Q: What does r2SCAN+D3(BJ) give for monoclinic C7H8S (No. 4) (at 2 GPa)?
A: The V/N is 9.0 Å^3/atom.

Q: What does r2SCAN give for monoclinic Si3CSe8 (No. 5)?
A: The V/N is 29.5 Å^3/atom.

Task: estimate the PET-MAD-S 1.6 (machine-learned potential) result for monoclinic Ti2CuAl (No. 11) (+2.4% uniaxial deformation along [100]).
Answer: V/N 15.3 Å^3/atom

Q: What does LDA give for TiCo4Cu (F-43m)?
A: The V/N is 11.0 Å^3/atom.